Calculated properties

compound  symmetry  method  excess enthalpy over a mechanical mixture of Cmmm Rh2CuAl3 and Cmmm Rh2NiAl3 [meV atom⁻¹]
Al6NiCuRh4  C2/m  HISS  1.250